Simulation summary

We ran r2SCAN-D4/SMD//B3LYP-D4 on the aqueous reaction of H3PO4 with SiF3–NH2 (a molecular model of silicon nitride) to cleave the Si–N linkage (3 added explicit waters, c(etchant) = 1 mol/L, along the associative path) (remark: this method missed its lab check; in ωB97M-V/SMD it lies below a neighboring minimum, so is no barrier from that side) and found that its ΔG of TS2 vs. separated reactants (H transfer, 25 °C) is 3.6 kJ/mol.
When aqueous Si-Ge scission with OH⁻ as the etching species (SiF3-GeH3 cluster for SiGe) (3 added explicit waters, c(etchant) = 1 mol/L, along the associative path) is calculated with LC-ωPBE-D3(BJ)/SMD//B3LYP-D4 (remark: this method missed its lab check; in ωB97M-V/SMD it lies below a neighboring minimum, so is no barrier from that side), the Gibbs free energy of TS2 (2 H transfers) relative to the separated reactants at 25 °C is 14.6 kJ/mol and the free energy of the fifth transition state (hydrogen transfer) with respect to the isolated reactants at 25 °C is -28.2 kJ/mol.
When aqueous-phase silicon–nitrogen bond hydrolysis assisted by H3PO4 in silicon nitride modeled as the Si(OH)3-N(SiH3)2 cluster (3 added explicit waters, c(etchant) = 1 mol/L, along the associative path) is calculated with ωB97M-V/C-PCM//B3LYP-D4 (remark: this method missed its lab check; in ωB97M-V/SMD it lies below a neighboring minimum, so is no barrier from that side), the ΔG of TS2 vs. separated reactants (H transfer, 25 °C) is 47.5 kJ/mol and the relative Gibbs energy of TS3 (Si-N scission, 25 °C, separated reactants = 0) is 39.0 kJ/mol.
We ran ωB97M-V/C-PCM//B3LYP-D4 on the aqueous HF etch step on SiN_x (cage cluster Si4(NH)6, Si-N bond broken at corner SiF-NH, other corners H-passivated) (3 added explicit waters, c(etchant) = 1 mol/L, along the associative path) (remark: this method missed its lab check; in ωB97M-V/SMD it lies below a neighboring minimum, so is no barrier from that side) and found that its ΔG‡(TS2) with respect to the separated reactants for Si–N bond scission at 25 °C is -34.7 kJ/mol.
We ran ωB97M-V/SMD//B3LYP-D4 on the aqueous cleavage of the Ge-Ge bond of GeH(GeH3)2-GeH3 (a cluster model of germanium) by water (3 further explicit waters, in pure water, direct path with no adduct) (remark: this method missed its lab check; in ωB97M-V/SMD it lies below a neighboring minimum, so is no barrier from that side) and found that its ΔG of TS2 vs. separated reactants (H transfer, 25 °C) is 159.2 kJ/mol and its ΔG(TS3, H transfer) vs. separated reactants at 25 °C is 153.4 kJ/mol.
We ran ωB97M-V/C-PCM//B3LYP-D4 on the reaction of SiF3-NHSiH3 (SiN cluster model) with liquid water to break the Si-N bond (pure water, 3 explicit water molecules added, via the associative pathway) (remark: this method missed its lab check; in ωB97M-V/SMD it lies below a neighboring minimum, so is no barrier from that side) and found that its ΔG of TS2 vs. separated reactants (H transfer, 25 °C) is 16.8 kJ/mol.
We ran LC-ωPBE-D3(BJ)/SMD//B3LYP-D4 on the aqueous cleavage of the Si-O bond of Si(OSiH3)3-OH (a cluster model of SiO2) by HF with HCl (3 further explicit waters, etchant at 1 mol/L, its parts already together, associative path) (remark: this method missed its lab check; in ωB97M-V/SMD it lies below a neighboring minimum, so is no barrier from that side) and found that its ΔG of TS2 vs. separated reactants (H transfer, 25 °C) is 47.2 kJ/mol, its ΔG(TS3, H transfer) vs. separated reactants at 25 °C is 41.1 kJ/mol and its relative Gibbs energy of TS4 (hydrogen transfer, 25 °C, separated reactants taken as zero) is 42.2 kJ/mol.
We ran r2SCAN-D4/SMD//B3LYP-D4 on aqueous Si-O scission with NH2O⁻ as the etching species (SiF3-OSi(OH)3 cluster for SiO2) (3 added explicit waters, c(etchant) = 1 mol/L, along the associative path) (remark: this method missed its lab check; in ωB97M-V/SMD it lies below a neighboring minimum, so is no barrier from that side) and found that its Gibbs free energy of TS2 (Si–O bond formation) relative to the separated reactants at 25 °C is -62.2 kJ/mol and its ΔG(TS3, H transfer) vs. separated reactants at 25 °C is -70.4 kJ/mol.
We ran PBE0-D3(BJ)/SMD//B3LYP-D4 on water-induced Si–O bond scission in aqueous Si(OH)3-OSiH3 (a molecular model of SiO2) (pure water, 4 explicit water molecules added, via the associative pathway) (remark: this method missed its lab check; in ωB97M-V/SMD it lies below a neighboring minimum, so is no barrier from that side) and found that its ΔG of TS2 vs. separated reactants (H transfer, 25 °C) is 76.4 kJ/mol and its relative Gibbs energy of TS3 (Si-O scission, 25 °C, separated reactants = 0) is 74.4 kJ/mol.
We ran ωB97M-V/SMD//B3LYP-D4 on aqueous-phase H2O2 oxidation of the Ge-H bond in the GeH(GeH3)F-H cluster model of Ge (microsolvated by 3 additional H2O, c(etchant) = 1 mol/L, oxidation in multiple steps) (remark: this method missed its lab check; probably too high, as this functional overestimates saddles with a long O-O bond) and found that its ΔG(TS2) vs. separated reactants (H–O forming, Ge–H and O–O breaking, 25 °C) is 144.0 kJ/mol.
When the cleavage of the V–O bond by aqueous F⁻ in the VO(OH)2-OVO(OH)2 cluster model of V2O5 (3 additional explicit water molecules, 1 M etchant, pathway in which the metal first binds the incoming group) is calculated with r2SCAN-D4/SMD//B3LYP-D4 (remark: this method missed its lab check; in ωB97M-V/SMD it lies below a neighboring minimum, so is no barrier from that side; includes the metal's uptake of water; the metal may hold too few waters; forms with a further bridge, which can be much lower, were left out), the Gibbs free energy of TS2 (2 H transfers) relative to the separated reactants at 25 °C is -6.5 kJ/mol.
When the aqueous cleavage of the Si-Si bond of SiH(OH)2-SiH3 (a cluster model of silicon) by water (3 further explicit waters, in pure water, direct path with no adduct) is calculated with DLPNO-CCSD(T)/CBS//B3LYP-D4 plus ωB97M-V/SMD solvation (remark: this method missed its lab check; in ωB97M-V/SMD it lies below a neighboring minimum, so is no barrier from that side), the Gibbs free energy of TS2 (2 H transfers) relative to the separated reactants at 25 °C is 79.8 kJ/mol.
We ran PBE0-D3(BJ)/SMD//B3LYP-D4 on the aqueous cleavage of the Si-O bond of Si(CH=CH2)(OH)2-OSiH3 (a cluster model of a low-k film or a silane's monolayer) by acid hydrolysis with H3O⁺ (3 added explicit waters, c(etchant) = 1 mol/L, along the associative path) (remark: this method missed its lab check; a structure keeps a stray imaginary mode; probably too high, as the hydronium must stay beside the bond) and found that its ΔG(TS2, Si–O cleavage + H transfer) vs. separated reactants at 25 °C is 87.2 kJ/mol.
When the attack of two HF molecules in water that cleaves the Ge–Si bond of Ge(SiH3)(OH)2-SiH3 (a molecular model of SiGe) (adduct-free direct pathway, 1 M etchant as a preformed complex, 3 added explicit waters) is calculated with r2SCAN-D4/SMD//B3LYP-D4 (remark: this method missed its lab check; in ωB97M-V/SMD it lies below a neighboring minimum, so is no barrier from that side), the Gibbs free energy of TS2 (2 H transfers) relative to the separated reactants at 25 °C is 127.0 kJ/mol.
We ran ωB97M-V/C-PCM//B3LYP-D4 on aqueous-phase silicon–nitrogen bond hydrolysis assisted by H3PO4 in silicon nitride modeled as the Si(NHSiH3)(OH)2-NHSiH3 cluster (3 added explicit waters, c(etchant) = 1 mol/L, along the associative path) (remark: this method missed its lab check; in ωB97M-V/SMD it lies below a neighboring minimum, so is no barrier from that side) and found that its ΔG of TS2 vs. separated reactants (H transfer, 25 °C) is 28.2 kJ/mol.
We ran ωB97M-V/SMD//B3LYP-D4 on the aqueous cleavage of the Si-Si bond of SiH2(OH)-SiH2SiH3 (a cluster model of silicon) by OH⁻ (3 further explicit waters, etchant at 1 mol/L, associative path) (remark: this method missed its lab check; in ωB97M-V/SMD it lies below a neighboring minimum, so is no barrier from that side) and found that its ΔG‡ of TS2 (Si–Si scission, 25 °C) measured from the separated reactants is 9.3 kJ/mol.